DFT results

compound	symmetry	system	functional	remark	result
alpha-Al2O3	-	interstitial arsenic (As_i) diffusion, path: the lowest for long-range travel, charge -1	HSE	not checked against measurements	lowest principal value of the saddle's elastic dipole less the ground state's orientation average (positive if it expands the crystal) 0.2 eV; middle principal value of the saddle's elastic dipole less the ground state's orientation average (positive if it expands the crystal) 5.9 eV; highest principal value of the saddle's elastic dipole less the ground state's orientation average (positive if it expands the crystal) 23.8 eV
gas-phase reaction SiH2(NMe2)2 + NH3 → SiH(NH2)(NMe2)2 + H2	-	-	CCSD(T)//PBE0-D3(BJ)	not checked against measurements; the barrier from the reactants' complex may be much higher	activation enthalpy at 298 K (one step, from separated reactants) 147.2 kJ/mol
amorphous In-Ga-Zn oxide (In:Ga:Zn = 2:3:1)	-	O atom (neighbours In at 2.06 Å (which has 6 O), In at 2.09 Å (4 O), In at 2.12 Å (6 O); 3.33 Å from the defect) at an O vacancy holding one H (charge 0; as H on metal; the missing O was bonded to 2 In and 2 Ga; nearest metals In at 1.7 Å, Zn at 1.8 Å, Ga at 2.2 Å, Ga at 3.2 Å and Ga at 3.6 Å)	LAK on r²SCAN geometries	a learned potential made the glass; it may ionize in a larger cell; this form is never the stable one in HSE06	net s spin on the atom (in its PAW sphere) 0.006 electrons; net p spin on the atom (in its PAW sphere) 0.053 electrons
ZrO2:Ga (Pca2₁, 6.25% cation-site substitution, 1.56% of O sites vacant for charge balance)	-	(001)-oriented film at -3% biaxial strain, single Zr30Ga2O63 special quasirandom structure	HSE06 on r²SCAN+rVV10 geometries	not checked against measurements	calculated band gap (counting any defect levels) 5.3 eV
Si-N cleavage by F⁻(aq) + NH4⁺(aq) in Si(NH2)3-N(SiH3)2 (SiN cluster model)	-	3 more waters included explicitly, 1 mol dm⁻³ etchant with its components already associated, proceeds associatively	ωB97M-V/SMD//B3LYP-D4	this method missed its lab check	electronic energy of the reactant complex relative to the separated reactants -44.3 kJ/mol; electronic energy of the first transition state relative to the separated reactants (Si-O forms and H transfer) -7.6 kJ/mol; electronic energy of the first intermediate relative to the separated reactants (adduct) -71.2 kJ/mol; electronic energy of the second transition state relative to the separated reactants (H transfer) -45.7 kJ/mol; electronic energy of the second intermediate relative to the separated reactants (adduct) -94.2 kJ/mol; electronic energy of the third transition state relative to the separated reactants (Si-F forms) -49.4 kJ/mol
NH2- and NH-terminated a-Si3N4 (rearranged structure)	-	one impact of a neutral 15 eV Ar atom, normal incidence, impact parameters 1.12 Å to N (4.2 Å deep) and 0.41 Å to Si (5.2 Å deep), slab at 0 K, depth measured from the topmost host atom, positive inward	r²SCAN molecular dynamics	one trajectory, not a mean; a learned potential made the glass	distance from the projectile to its nearest atom (at 1.3 fs) 3.00 Å; distance from the projectile to its nearest atom (at 8.8 fs) 2.59 Å; distance from the projectile to its nearest atom (at 16.3 fs) 2.33 Å; distance from the projectile to its nearest atom (at 23.8 fs) 2.29 Å; distance from the projectile to its nearest atom (at 31.3 fs) 2.42 Å; distance from the projectile to its nearest atom (at 38.8 fs) 2.37 Å
bulk LaF3	P-3c1	etch reaction LaF3(s) + HBr(g) → LaF2Br(g) + HF(g)	ωB97M-V//r²SCAN+rVV10	only r2SCAN+rVV10 has a lab check's verdict	overall reaction energy per atom removed 4.64 eV
cation-deficient wurtzite AlN with 2.08% of cation sites vacant to compensate O on 6.25% of anion sites	-	(0001) film at -3% biaxial strain, Al47N45O3 cell, single domain	LDA	not checked against measurements	piezoelectric constant e33 1.11 C/m²; piezoelectric constant e31 -0.85 C/m²; piezoelectric constant e15 -0.58 C/m²; piezoelectric constant e31,f of a clamped film -1.13 C/m²
Al4/Ag(111)	-	most stable structure located, not reacted with the substrate	r²SCAN+rVV10	this method missed its lab check	binding energy per atom against isolated adatoms (positive if bound) 0.62 eV; energy to detach one atom as an isolated adatom 0.98 eV; energy per atom relative to the bulk metal 0.47 eV; binding energy per atom against free atoms (positive if bound) 3.26 eV; energy to split into adsorbed clusters of 2 and 2 atoms 1.17 eV
gas-phase dissociative ionization e⁻ + ZnMe(SMe) → Zn(SMe)⁺ + CH3 + 2 e⁻	-	-	ωB97M-V//ωB97X-D3(BJ)	not checked against measurements	thermochemical threshold energy at 0 K 10.89 eV
monoclinic ZrO2	P21/c	complex formed by interstitial hydrogen and interstitial oxygen (H_i–O_i), charge 0, spin 1/2, about C1 symmetry, nucleus: Zr with 8 O at 2.10 to 2.40 Å, 2.21 Å from the atom with the most spin	r²SCAN on HSE06 geometries	this charge is never the stable one; the sign means little, as η is near 1	quadrupole coupling eQVzz/h of ⁹¹Zr -32.8 MHz
tetragonal P42/nmc Hf0.5Zr0.5O2 with La substituting 12.5% of the cation sites and charge-compensating vacancies on 3.12% of the O sites	-	in-plane lattice fixed to the polar phase's (001) plane at -2% biaxial strain, most stable orientation of this phase, one Hf14Zr14La4O62 special quasirandom structure	r²SCAN+rVV10	the tetragonal cell is distorted, and is tetragonal only on average	volume per cation site 33.92 Å³; mean in-plane stress (positive if tensile) -6.4 GPa